{"compound": "the gas-phase dissociative ionization e⁻ + Hf(O)H2 → Hf(O)H + H⁺ + 2 e⁻", "method": "ωB97M-V//ωB97X-D3(BJ)", "remark": "not checked against measurements", "thermochemical threshold energy at 0 K [eV]": 16.53}